r2SCAN+rVV10 gives NaBaCoH6 (space group F-43m, No. 216) a calculated widest band gap in the vicinity of the Fermi level of 2.416 eV and a calculated energy separation between the highest filled and lowest empty states of 2.416 eV.

DFT-HSE06 predicts that Ti3V2N4 (space group C2/m, No. 12) has a density of states within about 0.2 eV of the Fermi energy of 0.169 states/eV per atom.

DFT-r2SCAN predicts that Ca2LaYGa4Si4 (space group C2/m, No. 12) (remark: doubtful) has an average nearest-neighbor distance around Si (CN = 3) of 2.403 Å.

rMS-RPBEl predicts that neutral V_Ge (site 4 of 4) in SnSi2Ge3 (space group P-4m2, No. 115) (24-site supercell, all Δμ = 0 relative to the elemental phases) (remark: doubtful: it includes the strain energy of another functional's geometry) has a formation enthalpy of 1.02 eV.